Compound; Space group; Theory; Result
Nb4CN; #164; DFT (PBEsol); phonon-limited resistivity at 300 K 21.7 μΩ cm
MgAgCaSi2; #119; MACE-MPA-0 (machine-learned potential); bulk modulus 64 GPa